First-principles data

| Compound | Space group | Case | Method | Remark | B_0 [GPa] |
|---|---|---|---|---|---|
| FeCoPt5 | R3m | - | PET-OMat-S (machine-learned potential) | - | 192 |
| Ge4SSe6Te | P3m1 | - | r2SCAN+D3(BJ) | - | 33 |
| HoSb2O4I | P4/mmm | - | MACE-MPA-0 (machine-learned potential) | - | 85 |
| Sr3PtAl2InSi2 | Amm2 | - | PET-OMAD-S (machine-learned potential) | - | 63 |
| Y3In2N5 | Immm | - | SevenNet-0 (machine-learned potential) | - | 158 |
| IrSbTe | Pmn2_1 | in the unit cell of IrAsTe | DFT-PBEsol | - | 223 |
| VTa8 | I4/mmm | in the unit cell of VMo8 | PET-OMAD-S (machine-learned potential) | - | 293 |
| Nb7W | I4/mmm | - | DFT-PBEsol | - | 197 |
| Mn2FePt2CoAl2 | P-4m2 | - | DFT-PBEsol | - | 208 |
| Sc3Al | Pm-3m | in the unit cell of Sc3Sn | DFT-PBEsol | - | 57 |
| Cu2HgSiSeS2Te | Cm | - | DFT (r2SCAN) | - | 64 |
| LaAlS3 | R-3c | - | hybrid DFT (HSE06) | doubtful: the cell is unstable against strain in DFT | 89 |
| titanium phosphide | Fm-3m | in the unit cell of ScP | MACE-MPA-0 (machine-learned potential) | - | 45 |
| LiMgSc8Cd2Zn4 | P2/m | - | PET-OMat-S (machine-learned potential) | - | 61 |
| CdTeSe2 | C2/m | - | rev-vdW-DF2 | - | 48 |
| CuRuTa2 | P4/mmm | - | PET-OMat-S (machine-learned potential) | - | 216 |